Computed values

Compound & System & Theory & Remark & Result \\
\hline
gaseous Si(NHMe)⁻ & triplet, anion of: (methylamido)silicon & ωB97X-D3(BJ) & a ground state's spin is unsure; the ion is at best metastable & d(Si–N) 1.811 Å \\
monolayer WS2 with an adsorbed Pt_4 cluster & most stable cluster geometry obtained, surface reaction not included & rev-vdW-DF2 & the same calculation in r2SCAN+rVV10 missed its lab check & cluster binding energy per atom vs. separated adatoms on the surface (positive = bound) 1.07 eV; energy to remove one atom from the cluster as an isolated adatom 2.01 eV; energy per atom relative to the bulk metal 2.04 eV; fragmentation energy into adsorbed clusters of 2 and 2 atoms 3.26 eV \\
Si-terminated PtSi(011) with adsorbed cyclo[CH2CH2CHCHCH2CHCHCH] (axes b < a < c) & - & rev-vdW-DF2 & the surface itself rearranges & smallest bond length between C of the adsorbate and Pt of the surface 2.39 Å; smallest bond length between C of the adsorbate and Si of the surface 1.92 Å; longest intra-adsorbate C-C bond length 1.56 Å \\
HCl-adsorbed a-HfO2 (5.0 HCl/nm², initially bare surface) & lateral cell area of 1.20 nm² & r2SCAN+rVV10 & a rebuilt layer, which a real surface needn't reach; from a provisional projection; one patch of a glass that a learned potential made & initial-state average ICOHP of the back bonds to Hf left unbroken, for surface O that gains 1 added H neighbours -5.46 eV; ⟨ICOHP⟩ of intact O–Hf backbonds, after modification, surface O with 1 added H -3.33 eV \\